KNaFeF$_4$ (I4mm), uniaxial strain ε = +1% along [001] | PBEsol | largest spin moment on one atom 3.244 μB | energy relative to the unstrained cell 0.324 meV/atom | uniaxial stress, positive in tension 0.704 GPa